{"compound": "β-Si3N4", "system": "Ag interstitial defect, charge -1, atom: N with 3 Si at 1.72 to 1.83 Å, 4.3 Å from the defect", "method": "r2SCAN meta-GGA", "ground-state q_Bader(N) [e]": -2.29, "Bader charge difference Δq of N (defective minus pristine crystal) [e]": 0.02}
{"compound": "bare TiN(100)", "system": "N atom (in C9H17HfN2; bonded to 2 C and Hf, and to Ti of the surface; one of 2 alike) of the adsorbed product of the step HfCp(NMe2)3 → Hf(C5H5)(NMe2)2* + NMe2*, coverage 0.86 per nm²", "method": "r2SCAN on r2SCAN+rVV10 geometries", "remark": "the program warned about the relaxation's electronic state; the product may have lower forms; the hole is probably overscreened in this small cell", "atoms-in-molecules (AIM) charge on N with the core vacancy present and its charge counted [e]": -1.22, "gain in QTAIM electron population of the adsorbate due to the core hole (exaggerates the charge transfer)": 0.70}
{"compound": "NiSi", "space_group": "Pnma", "system": "bound N–vacancy pair, with the vacancy on the Ni site,, N next to 3 Si and 1 Ni", "method": "r2SCAN meta-GGA", "N Bader charge [e]": -2.19, "Bader atomic volume of nitrogen [Å3]": 12.6}
{"compound": "amorphous SiO2 with 4.1 OH per nm²", "system": "N atom (in a molecule with no bond to the surface; bonded to 3 C; accepting an H bond from O) of intact adsorbed NEt3, coverage 0.69 per nm²", "method": "r2SCAN on r2SCAN+rVV10 geometries", "remark": "one small patch, and a learned potential made the glass; the surface is metastable, as it has a lower form; at best metastable, as a reacted form is lower", "ground-state partial charge on N from Bader analysis [e]": -1.15, "atoms-in-molecules (AIM) charge on N with the core vacancy present and its charge counted [e]": -1.14, "gain in QTAIM electron population of the adsorbate due to the core hole (exaggerates the charge transfer)": 0.11}
{"compound": "amorphous Al2O3 bearing 7.2 OH groups per square nanometer", "system": "N atom (in C12H31N4W; bonded to C and W; one of 2 alike) of reacted W(NtBu)2(NMe2)2 (turned into C12H31N4W (with H from the slab, on O)), coverage 0.45 per nm²", "method": "r2SCAN on r2SCAN+rVV10 geometries", "remark": "one small patch, and a learned potential made the glass; the surface is metastable, as it has a lower form; other products may be lower", "ground-state partial charge on N from Bader analysis [e]": -1.20, "atoms-in-molecules (AIM) charge on N with the core vacancy present and its charge counted [e]": -1.10, "gain in QTAIM electron population of the adsorbate due to the core hole (exaggerates the charge transfer)": 0.14}
{"compound": "GaN", "system": "Pt interstitial defect, charge 0, atom: N with 3 Ga at 1.87 to 1.96 Å and 1 Pt at 2.05 Å, 2.0 Å from the defect", "method": "r2SCAN meta-GGA", "ground-state q_Bader(N) [e]": -1.46, "Bader charge difference Δq of N (defective minus pristine crystal) [e]": 0.15}
{"compound": "bare AlN (10-10) substrate", "system": "surface N atom (bonded to H and 3 Al; level with the adsorbate-free surface's top heavy atom) beside reacted HBr (split into Br (on Al) and H (on N)), coverage 1.08 per nm²", "method": "r2SCAN on r2SCAN+rVV10 geometries", "remark": "other products may be lower", "ground-state partial charge on N from Bader analysis [e]": -2.04, "atoms-in-molecules (AIM) charge on N with the core vacancy present and its charge counted [e]": -1.61}
{"compound": "gaseous tetramethylethylenediamine (tmeda)", "system": "N atom (bonded to 3 C; one of 2 alike), isolated molecule", "method": "r2SCAN on r2SCAN+rVV10 geometries", "ground-state partial charge on N from Bader analysis [e]": -1.13, "atoms-in-molecules (AIM) charge on N with the core vacancy present and its charge counted [e]": -1.13}
{"compound": "Ru(0001) with one hcp-bound O atom per four top-layer Ru atoms (2×2 periodicity)", "system": "N atom (in C6H18N3Si; bonded to 2 C and Si; one of 3 alike) of reacted SiH(NMe2)3 (split into C6H18N3Si (on O) and H (on Ru)), coverage 0.99 per nm²", "method": "r2SCAN on r2SCAN+rVV10 geometries", "remark": "other products may be lower", "ground-state partial charge on N from Bader analysis [e]": -1.57}
{"compound": "O-covered Ir(111) (0.25 ML, fcc sites, 2×2)", "system": "N atom (in C6H14NSi; bonded to 2 C and Si) of reacted SiH3(NiPr2) (split into C6H14NSi (on Ir and O), 2 × H (on Ir) and OH (with O from the slab, with no bond to the surface)), coverage 0.98 per nm²", "method": "r2SCAN on r2SCAN+rVV10 geometries", "remark": "other products may be lower", "ground-state partial charge on N from Bader analysis [e]": -1.53, "atoms-in-molecules (AIM) charge on N with the core vacancy present and its charge counted [e]": -1.32, "gain in QTAIM electron population of the adsorbate due to the core hole (exaggerates the charge transfer)": 0.56}
{"compound": "BN", "space_group": "F-43m", "system": "C-on-N substitution neighboring an O-on-N substitution, charge 0", "method": "r2SCAN meta-GGA", "mean Bader charge per atom for 4 N atoms lying 3.4 Å from the defect center [e]": -2.20, "N Bader charge (one atom, 3.8 Å from the defect center) [e]": -2.20, "N Bader charge (one atom, 3.9 Å from the defect center) [e]": -2.20}
{"compound": "bare amorphous InGaZnO4", "system": "N atom (bonded to 2 C and Sn, and to Ga of the surface) of intact adsorbed Sn(NMe2)4, coverage 0.86 per nm²", "method": "r2SCAN on r2SCAN+rVV10 geometries", "remark": "one small patch, and a learned potential made the glass", "ground-state partial charge on N from Bader analysis [e]": -1.24, "atoms-in-molecules (AIM) charge on N with the core vacancy present and its charge counted [e]": -1.19, "gain in QTAIM electron population of the adsorbate due to the core hole (exaggerates the charge transfer)": 0.26}
{"compound": "p(2×2) asymmetric-dimer reconstruction of clean Si(100)", "system": "N atom (in C9H17HfN2; bonded to 2 C and Hf) of the adsorbed product of the step HfCp(NMe2)3 → Hf(C5H5)(NMe2)2* + NMe2*, coverage 0.85 per nm²", "method": "r2SCAN on r2SCAN+rVV10 geometries", "remark": "the product may have lower forms", "ground-state partial charge on N from Bader analysis [e]": -1.28, "atoms-in-molecules (AIM) charge on N with the core vacancy present and its charge counted [e]": -1.20, "gain in QTAIM electron population of the adsorbate due to the core hole (exaggerates the charge transfer)": 0.32}
{"compound": "pristine CoSi2(111) terminated by a complete Si–Co–Si triple layer", "system": "N atom (bonded to 2 C and Si, and to Si of the surface; one of 2 alike) of intact adsorbed SiH2(NEt2)2, coverage 0.91 per nm²", "method": "r2SCAN on r2SCAN+rVV10 geometries", "remark": "partly dissociated, with a bond stretched by over 18%; at best metastable, as a reacted form is lower", "ground-state partial charge on N from Bader analysis [e]": -1.57, "atoms-in-molecules (AIM) charge on N with the core vacancy present and its charge counted [e]": -1.36, "gain in QTAIM electron population of the adsorbate due to the core hole (exaggerates the charge transfer)": 0.51}